crystal & theory & valence-band edge of SrF₂ above that of Ge [eV] & conduction-band edge of SrF₂ above that of Ge [eV] \\
\hline
SrF₂(111) on Ge(111) & r2SCAN+rVV10 with HSE06 band edges & -4.79 & 3.61 \\